A (011)-oriented surface of strontium metavanadate (SrV2O6) in Pnma was studied in r2SCAN, where its surface energy γ equals 0.63 J m⁻².

Within r2SCAN, a (110)-oriented surface of MoTa4As4 in I4/m is found to have a surface energy γ of 1.01 J m⁻².

Within the study of adsorption in the RPA (on RPBE's orbitals and structures), a (011)-oriented surface of Pd5Ca6 in Immm is found to have an E_top − E_other for CO (RPA, most favorable other site) of 0.07 eV and a RPA energy of H at the top site relative to its most stable non-top site of -0.19 eV.

La7Ga16TaO36 in P1 was studied in r2SCAN, where its G-modulus equals 53 GPa and its modulus of elasticity in tension equals 142 GPa.

A (001)-oriented surface of Sr4As2O in I4/mmm was studied in r²SCAN+rVV10, where its surface energy γ equals 0.66 J m⁻².

Within r²SCAN+rVV10, RhNi3Ca2 in R-3m is found to have a net magnetization of 0.06 Bohr magnetons per atom.

In8NiLi2 in P4/mmm was studied in r2SCAN, where its density equals 6.85 g/cm^3, its formation energy with respect to competing phases equals 9 meV per atom, its E_coh equals 2.65 eV atom⁻¹ and its DOS(EF) equals 0.33 per eV per atom.

Within the study of a defect in HSE06 (with r²SCAN+rVV10's lattice and size correction), Cl incorporated on the Te sublattice in AlZnSbTe in R3m is found to have a HSE06 donor ionization energy of 0.52 eV, a HSE06 acceptor ionisation energy of the defect, measured from the top of the valence band of 1.53 eV and a HSE06 energy separation between the deepest defect level and the nearest band edge of 0.52 eV.